DFT results

magnesium orthogermanate [#74], (211)-oriented surface by r2SCAN → surface energy 1.40 J/m²
stannous oxide [#31] by HSE06 → calculated least direct gap 2.77 eV; vs measured: SnO (P4/nmm): smallest direct gap 2.5 eV